We ran LAK on r²SCAN geometries on an O atom (bonded to 2 Ga and 1 Zn; to 2 Ga and 2 Zn without the defect; 2.86 Å from the defect) at an O vacancy (charge +2; the missing O was bonded to 2 Ga and 1 Zn; nearest metals Ga at 2.0 Å, Ga at 2.3 Å, Zn at 2.5 Å, Ga at 3.1 Å and Ga at 3.4 Å) in amorphous Ga-Zn oxide (Ga:Zn = 2:1) (remark: such values missed their lab check; a learned potential made the glass; includes a lasting rearrangement of the glass) and found that its electric quadrupole coupling constant C_Q of the O-17 nucleus is 4.51 MHz.
We ran LC-ωPBE-D3(BJ)/SMD//B3LYP-D4 on the aqueous transformation of the reactants HF and Ga(OH)2(NHGaCl2(H2O))(H2O) into the products Ga(OH)2(NH2)(H2O) and GaFCl2(H2O) (solutes in molecular (undissociated) form, 1 M in pure water, implicit solvation only) (remark: checked against only a few measurements; the continuum hydrates HF too weakly) and found that its ΔG of reaction (25 °C) is -31.9 kJ/mol.
We ran HSE06 on r²SCAN geometries on an In atom (bonded to 7 O; to 6 O without the defect; 3.12 Å from the defect) at interstitial H (charge -1; as a hydroxyl; nearest metals Zn at 2.6 Å, In at 2.8 Å, Ga at 2.8 Å, In at 2.8 Å and Zn at 2.9 Å) in amorphous In-Ga-Zn-O (In:Ga:Zn = 3:1:2) (remark: such values missed their lab check, which had only other elements; a learned potential made the glass; it may ionize in a larger cell; metals trap two of the electrons, and in HSE06 such forms are almost never as stable as charge +1; the sign means little, as η is near 1) and found that its ¹¹⁵In C_Q is -219 MHz.
When the protonolysis reaction BCl(NH2)2(g) + NH3(g) → B(NH2)3(g) + HCl(g) is calculated with ωB97X-D3(BJ), the B–Cl interatomic distance for the bond that reacts in the first reactant is 1.79 Å, the Mayer bond order (MBO) of the reactive B–Cl bond in the first reactant is 1.17, the Hirshfeld charge of B in the first reactant is 0.19 e, the d(H–N) of the reacting bond in the second reactant is 1.01 Å and the Mayer bond order (MBO) of the reactive H–N bond in the second reactant is 1.00.
We ran RPBE on rescaled r²SCAN geometries on the complex of substitutional Ti_Mo with off-centre F_Mo in cubic molybdenum (Mo) (space group Im-3m, cubic) (supercell with 108 lattice sites) (remark: the same calculation in r2SCAN missed its lab check on indium's pairs in Cu and Ag; may include binding to the vacancy beside F) and found that its binding energy of the lowest-energy configuration found (positive = attractive) is 0.369 eV.
We ran transition-state theory on r²SCAN-D4//PBE0-D3(BJ) on the gas-phase reaction Cr(iPr-amd)3 + H2O → Cr(OH)(iPr-amd)2 + HiPr-amd (iPr-amd: N,N'-diisopropylacetamidinato) (remark: not checked against measurements; the saddle lies below the separated products; the barrier from the reactants' complex may be much higher) and found that its log10(k′/s⁻¹), with k′ the pseudo-first-order rate constant at 100 Pa co-reactant and 400 °C is -2.5.
We ran rev-vdW-DF2 on the band of the symmetric Hf-O stretch of OH bonded to two Hf (2 modes per cell) at the reacting site before the step O-H* + O-Hf(OH)3* → (O)2Hf(OH)2* + H2O (earlier: HfCl4 binds at O-H and loses Cl as HCl, then H2O replaces the grafted group's Cl with OH, releasing HCl (three times)) on HfO2(-111) (monoclinic, hydroxylated, terminal OH 2.3/nm², bridging OH 2.3/nm²) (slab model with a cell area of 1.3 nm²) and found that its mean internuclear distance r of the bonds taking part in the stretch is 2.121 Å.
When an N vacancy in the near-interface region of Si3N4 on polar-face Al0.25Ga0.75N (Al0.25Ga0.75N side of interface 1 (metal face (0001), against Si3N4), 3.9 Å deep, coordinated by 4 Ga) is calculated with HISS (remark: one site in one model; shallow levels aren't counted), the lowest-energy charge state with the Fermi level at the Al0.25Ga0.75N valence band edge is 3 e and the stable charge state for the Fermi level at the Al0.25Ga0.75N conduction band minimum is -1 e.
We ran DFT (r2SCAN) on vacancy-mediated migration of zinc in cubic Mo3Al (space group Pm-3n, cubic) (replacing molybdenum, with a molybdenum-site vacancy as its partner) (remark: this method missed its lab check; an upper bound) and found that its activation energy of diffusion at a fixed vacancy concentration is 2.56 eV.
We ran DFT (PBEsol) on the band of the O-C stretch of CH3 bonded to O (mixed with the rock of CH3 bonded to O; one mode per cell) at the reacting site after the step Si-H* + Hf(MeCp)2Me(OMe) → Si-Hf(MeCp)2(OMe)* + CH4 on H-passivated Si(100)-2×1 surface made up of H–Si–Si–H dimers (slab model with a cell area of 1.2 nm²) (remark: the product may have lower forms) and found that its mean internuclear distance r of the bonds taking part in the stretch is 1.387 Å.
When the adjacent Nb_Mo–Cl_S complex in free-standing monolayer 2H-MoS2 is calculated with hybrid DFT (HSE06) (remark: such sites, shapes and spins missed their lab check), the nearest-neighbour Nb–S distance in charge state 0 is 2.42 Å, the Q_B(Nb) at q = 0 is 1.70 e, the nearest-neighbour Cl–Mo distance in charge state 0 is 2.46 Å, the Q_B(Cl) at q = 0 is -0.54 e, the total magnetic moment (spin only) in charge state -1 is 1 μB and the nearest-neighbour Nb–S distance in charge state -1 is 2.43 Å.
When a silicon–vacancy defect pair (Si_Zr–V_O) in monoclinic zirconia (space group P21/c, monoclinic) (q = +1, S = 1/2, 3-fold coordinated O site with a mean Zr–O distance of 2.09 Å, approximate C1 symmetry) is calculated with PBEsol on HSE06 geometries (remark: this charge is never the stable one), the total spin population on the O atoms is 0.31 electrons, the total spin population on the Si atoms is 0.01 electrons and the total spin population on the Zr atoms is 0.68 electrons.
When the reaction of the HF2⁻ anion with Si(GeH3)(OH)2–GeH3 (model compound for SiGe) that cleaves the Si–Ge linkage in water (with 1 more explicit water and 1 M etchant, adduct-forming associative path) is calculated with LC-ωPBE-D3(BJ)/SMD//B3LYP-D4 (remark: this method missed its lab check; with so few waters the separated reactants lie too high, so the etchant seems too reactive), the Gibbs free energy change from the separated reactants to the product complex at 25 °C is -74.4 kJ/mol.
We ran DFT (r2SCAN) on a Ga atom (bonded to 4 O; 2.97 Å from the defect) at interstitial H (charge -1; as H on metal; nearest metals Ga at 1.6 Å, Zn at 1.9 Å, Ga at 3.0 Å, Ga at 3.2 Å and Ga at 3.2 Å) in amorphous Ga-Zn mixed oxide with a molar Ga-to-Zn ratio of 5:1 (remark: not checked against measurements; a learned potential made the glass; usually not the lowest form at this charge; without the cell's charged background, about 0.2 eV higher per unit of positive charge; with the core hole its sign may differ) and found that its initial-state contribution to the Ga 1s binding energy shift from the average over Ga atoms in the defect-free film is -0.21 eV and its Ga 1s binding energy shift in the initial-state approximation, relative to the same atom without the defect is -0.11 eV.
When a Zn atom (neighbours O at 1.86, 1.94 and 2.02 Å; nearest metal Zn at 2.84 Å; 2.21 Å from the defect) at an O vacancy with one H 3.5 Å away (charge 0; as H on metal; the missing O was bonded to 1 In, 1 Ga and 2 Zn; the metals nearest to the vacant site are Zn at 1.6 Å, Ga at 2.1 Å, Zn at 2.2 Å, Zn at 2.2 Å and Zn at 3.6 Å) in am-InGaZnO4 is calculated with LAK on r²SCAN geometries (remark: not checked against measurements; a learned potential made the glass; the isotropic part lacks core polarization; this form is never the stable one in HSE06), the isotropic ⁶⁷Zn hyperfine coupling constant is 51.8 MHz, the ⁶⁷Zn hyperfine principal value (smallest in magnitude) is 44.5 MHz, the principal ⁶⁷Zn HFCC (middle in magnitude) is 46.6 MHz and the largest-magnitude ⁶⁷Zn A-tensor principal component is 64.1 MHz.
We ran rev-vdW-DF2 on the band of the bend of OH bonded to Si and Zn (one mode per cell) at the reacting site after the step Zn-O-H* + Hf(NMe2)4 → Zn-O-Hf(NMe2)3* + HNMe2 (earlier: ZnMe2 binds at O-H and loses Me as CH4, then H2O replaces the grafted group's Me with OH, releasing CH4) on low-cristobalite SiO2(101) (single-silanol coverage: 4.9 nm⁻²) (slab model with a cell area of 1.6 nm²) (remark: not checked against measurements; the product may have lower forms) and found that its infrared intensity per cell for polarization perpendicular to the surface is 34 km/mol.
When the reaction of the HF2⁻ anion with Si(OH)2F–OSi(OH)3 (model compound for SiO2) that cleaves the Si–O linkage in water (with 4 extra explicit water molecules and 1 M etchant, via an associative route) is calculated with ωB97M-V/SMD//B3LYP-D4 (remark: this method missed its lab check; the change with temperature is unreliable; the vibrations don't confirm a saddle), the ΔG‡ at 80 °C (maximum rise in G from the reactants or any prior minimum) is 42.3 kJ/mol and the per-bond log10 TST rate (rate in s⁻¹) for 1 M etchant at T = 80 °C is 6.6.
We ran hybrid DFT (HSE06) on a gallium–zirconium defect pair (Ga_Al–Zr_Al) in sapphire (alumina) (charge 0, spin 1/2, about C1 symmetry, nucleus: Zr with 6 O at 2.00 to 2.19 Å, part of the defect and with the most spin) (remark: hardly checked against measurements for such a metal; this charge is never the stable one; much of the isotropic part may be the PAW potential's error; the isotropic part is numerically unsure by about 3 MHz; the orbital term is left out, and may be large; the isotropic part lacks core polarization) and found that its ⁹¹Zr hyperfine interaction tensor eigenvalue closest to zero is 99.1 MHz, its ⁹¹Zr principal hyperfine coupling constant of intermediate magnitude is 111 MHz and its A(⁹¹Zr) principal value (largest in magnitude) is 188 MHz.
When a surface N atom (bonded to 3 Ga, and to C of the adsorbate; 0.1 Å above the adsorbate-free surface's top heavy atom) beside reacted Pt(MeCp)Me3 (split into C8H13Pt (on Ga and N) and CH3 (on Ga)) on clean GaN(10-10) surface (surface coverage 1.01 nm⁻²) is calculated with r²SCAN on r²SCAN+rVV10 geometries (remark: other products may be lower), the N Bader charge (ground state) is -1.39 e and the Bader charge of N with the core hole (hole charge included) is -1.25 e.
We ran ωB97X-D3(BJ) on the transition state of the gas-phase protolysis Ni(EtCp)2 + HI → Ni(EtCp)I + EtCpH (triplet path; EtCpH: 1-ethylcyclopentadiene) and found that its incipient H–C bond distance is 1.38 Å and its Mayer bond order of the developing hydrogen–carbon bond is 0.42.
We ran RPBE ΔSCF on r²SCAN+rVV10 geometries on a surface Cu atom (bonded to H and 9 Cu; 0.1 Å above the adsorbate-free surface's top heavy atom; one of 3 alike) beside the adsorbed product of the step B2H6 → H* + B2H5* (B2H6 dissociates at its B-H bond) on bare Cu(111) (coverage 1.14 per nm²) (remark: its lab check passed, but had no case like this; the product may have lower forms) and found that its Cu 2p3/2 BE (vs. E_F, one-point calibration to experiment) is 932.70 eV and its Cu 2p3/2 relative binding energy (substrate line set to zero) is -0.11 eV.
We ran r²SCAN+rVV10//rev-vdW-DF2 on SiCl2SiCl3* → SiCl3* + SiCl2* on Si-terminated Mo5Si3(110) (remark: not checked against measurements) and found that its reaction energy at infinite separation of the adsorbed species is -0.59 eV.
We ran DFT (r2SCAN) on phosphorus at the sulfur position (P_S) in cubic zinc sulfide (charge +3, C1 symmetry, local vibrational mode: the 3rd highest of 4 found about its light atoms, mostly of atoms other than the defect's P, in a phonon gap) (remark: its lab check passed, but had no case like this; the defect has a further local mode, which wasn't calculated; the cell may be too small) and found that its harmonic frequency ω is 265 cm-1, its ω_harm (64-site cell, 1 k-point) is 265 cm-1 and its harmonic LVM frequency with S-34 replacing one S-32 atom located 2.19 Å from the defect's P atom is 262 cm-1.
When a magnesium–vacancy defect pair (Mg_Ga–V_P) in zinc-blende gallium phosphide (space group F-43m, cubic) (q = -1, S = 1/2, approximate Cs symmetry) is calculated with r²SCAN on HSE06 geometries, the total spin population on the Ga atoms is 0.61 electrons, the total spin population on the Mg atoms is 0.04 electrons and the total spin population on the P atoms is 0.35 electrons.